Calculated properties

orthorhombic ZnLuKTe3 in Cmcm
functional: HSE06
calculated band gap: 2.06 eV

K2Ge2Si2O7 in P-3m1
functional: r2SCAN
shear modulus: 39 GPa
Young's modulus: 98 GPa

ScGa15Al16As32 in I-42m, (110) surface
functional: r2SCAN
surface energy: 0.78 J/m2

LuIr2 in Fd-3m
functional: r2SCAN
density: 17.88 g/cm³
energy above competing phases: 21 meV/atom
cohesive energy: 7.07 eV/atom
states at Fermi level: 0.55 per eV per atom

cubic Ni6Lu3Si2 in Im-3m
functional: r2SCAN
formation energy: -0.69 eV/atom

LiRhAl2 in Fm-3m, (110) surface
functional: r2SCAN+rVV10
work function: 4.20 eV

tetragonal PtMg8Cu16Ge7Te32 in I-42m
functional: HSE06
calculated band gap: 0.17 eV

rhombohedral CuSbS3 in R-3, neutral sulfur vacancy
functional: HSE06+D3
change of the net moment by a vacancy: 0.00 μB